Computed values

| formula | functional | result |
|---|---|---|
| gaseous SbMeCl2 | PBE0-D3(BJ) | interatomic distance between the central antimony atom and the carbon atom of the ligand 2.136 Å; interatomic distance between the central antimony atom and the chlorine atom of the ligand 2.351 Å; IAO partial charge of the central Sb atom 0.98 e; q(Sb) of the central atom from Bader analysis 1.43 e |
| gaseous Sb(iPr)3 | PBE0-D3(BJ) | interatomic distance between the central antimony atom and the carbon atom of the ligand 2.191 Å; IAO partial charge of the central Sb atom 0.62 e; q(Sb) of the central atom from Bader analysis 0.98 e |